DFT results

Within r2SCAN+rVV10, the etch step *PH + HF(g) → F (on 1 In) + *PH-H (HF splitting its H-F bond; once the site has reacted with 1 HF) on clean InP(110) (1.47 nm² supercell) (remark: charges from the smooth valence density) is found to have a sum of the Bader charges of the atoms from the gas phase (products adsorbed) of -1.05 e.
The etch step PF3(g) → F (on 1 Al) + PF2 (on 1 O) (PF3 breaking its P-F bond) on adsorbate-free amorphous Al2O3 (1.11 nm² supercell) was studied in r2SCAN+rVV10 (remark: one patch of a glass that a learned potential made; charges from the smooth valence density), where its transition-state Bader charge summed over all atoms of the incoming gas equals -0.14 e and its sum of the Bader charges of the atoms from the gas phase (products adsorbed) equals -0.12 e.